## 3C-silicon carbide (space group F-43m), Sn_C, 1 × 10^20 defects per cm^3, each with charge +3 and 3 unpaired electrons, no phonon scattering by free carriers
PBEsol (partly with r2SCAN force constants) + T-matrix and Boltzmann transport results
remark: the same calculation in r2SCAN missed its lab check on dopants that give free carriers; the defect's scattering is probably a little low; leaves out scattering by the defect's spin or reorientation; may not be converged in the phonon mesh; from a small supercell, whose images affect the defect strongly
lattice contribution to the thermal conductivity at 200 K: 201 W/m-K
lattice contribution to the thermal conductivity at 400 K: 135 W/m-K
lattice contribution to the thermal conductivity at 600 K: 103 W/m-K